At the optB88-vdW//rev-vdW-DF2 level, CCCC* dissociation into CCC* and C* on Ru(0001) (remark: not checked against measurements) shows a reaction energy with each species adsorbed separately of -0.67 eV.